Calculations on a (010) slab of SrLaIr2Ge4 (Amm2) (4.4 Å thick layer) with HSE06 hybrid DFT yield a near-Fermi-level density of states (DOS, window half-width ≈ 0.2 eV) of 0.433 states/eV per atom.
With HISS, we obtain for Sr2LaAg6 (P6/mmm) a calculated band gap of 0.00 eV.
With rev-vdW-DF2, we obtain for CdMnBr4 (R-3m) a maximum site-projected spin moment of 4.416 Bohr magnetons.
Calculations on a substitutional Ge impurity at the Al site (Ge_Al) in AgCuAl2Te4 (I-42m) (site fraction 1/8) with HSE06 hybrid DFT yield a calculated largest gap near E_F of 0.218 eV and a calculated E_gap (HOMO-LUMO) of 0.000 eV.